Calculations on the gas-phase dissociative electron attachment e⁻ + RuMeF2 → RuMeF + F⁻ with PBE0-D3(BJ)//ωB97X-D3(BJ) (remark: not checked against measurements) yield a thermochemical threshold energy at 0 K of 1.42 eV.